Simulation summary

- YGa3 in I4/mmm, No. 139: r2SCAN unit-cell parameter a 7.385 angstrom, c 11.46 angstrom, ρ_calc 6.334 g/cm³, mean distance to the closest neighbouring atom 2.788 angstrom
- C10H6As4O4 in Fmmm: r²SCAN+D3(BJ) unit-cell parameter a 6.511 angstrom, unit-cell edge length b 11.88 angstrom, c 18.25 angstrom, ρ_calc 2.304 g/cm³, mean distance to the closest neighbouring atom 1.272 angstrom, minimum first-shell coordination distance d_min of H 0.974 angstrom
- BaNi2Ga5 in Immm: r2SCAN unit-cell parameter a 4.073 angstrom, unit-cell edge length b 6.980 angstrom, c 10.22 angstrom, ρ_calc 6.896 g/cm³, mean distance to the closest neighbouring atom 2.500 angstrom
- SnSiTe3 in P-31m, No. 162, -1.5% equibiaxial strain in (0001): r²SCAN+rVV10 unit-cell parameter a 7.007 angstrom, c 7.306 angstrom, ρ_calc 5.661 g/cm³, mean distance to the closest neighbouring atom 2.584 angstrom, minimum first-shell coordination distance d_min of Si 2.330 angstrom, longest center-to-vertex distance in the Si coordination polyhedron 2.508 angstrom
- LaTeSe2O in P4/nmm, No. 129, +1.5% equibiaxial strain in (001): r2SCAN unit-cell parameter a 4.213 angstrom, c 13.75 angstrom, ρ_calc 5.992 g/cm³, mean distance to the closest neighbouring atom 2.584 angstrom, minimum first-shell coordination distance d_min of Se 2.548 angstrom, longest center-to-vertex distance in the Se coordination polyhedron 3.208 angstrom
- LaYbH2O4 in Pm, No. 6, -1.6% equibiaxial strain in (100): HSE06 unit-cell parameter a 4.380 angstrom, unit-cell edge length b 3.660 angstrom, c 6.048 angstrom, ρ_calc 6.804 g/cm³, mean distance to the closest neighbouring atom 1.617 angstrom, minimum first-shell coordination distance d_min of Yb 2.225 angstrom
- ReWTe4 in P-3m1, No. 164: rev-vdW-DF2 unit-cell parameter a 3.584 angstrom, c 27.58 angstrom, ρ_calc 9.528 g/cm³, mean distance to the closest neighbouring atom 2.721 angstrom
- SrAu2SiS4 in I222, No. 23: HSE06 unit-cell parameter a 6.251 angstrom, unit-cell edge length b 7.470 angstrom, c 8.358 angstrom, ρ_calc 5.428 g/cm³, mean distance to the closest neighbouring atom 2.300 angstrom
- W3Co2Al3 in P-62m, -1.2% biaxial strain in the (11-20) plane: r2SCAN unit-cell parameter a 6.926 angstrom, c 2.687 angstrom, ρ_calc 11.00 g/cm³, mean distance to the closest neighbouring atom 2.575 angstrom, minimum first-shell coordination distance d_min of Co 2.542 angstrom, longest center-to-vertex distance in the Co coordination polyhedron 2.748 angstrom
- ZrIr2Au in P4/mmm, No. 123: r2SCAN unit-cell parameter a 4.094 angstrom, c 3.869 angstrom, ρ_calc 17.22 g/cm³, mean distance to the closest neighbouring atom 2.816 angstrom, minimum first-shell coordination distance d_min of Ir 2.816 angstrom, longest center-to-vertex distance in the Ir coordination polyhedron 2.895 angstrom
- CdSbO2F in P2_1/m, No. 11, under uniaxial strain of -1% in the [010] direction: HSE06+D3 unit-cell parameter a 5.422 angstrom, unit-cell edge length b 3.891 angstrom, c 7.502 angstrom, ρ_calc 6.044 g/cm³, mean distance to the closest neighbouring atom 2.062 angstrom, minimum first-shell coordination distance d_min of O 1.961 angstrom
- VClBr3 in Pmn2_1, No. 31, at 1.5 GPa: r²SCAN+D3(BJ) unit-cell parameter a 7.385 angstrom, unit-cell edge length b 6.336 angstrom, c 6.099 angstrom, ρ_calc 3.795 g/cm³, mean distance to the closest neighbouring atom 2.217 angstrom, minimum first-shell coordination distance d_min of Cl 2.134 angstrom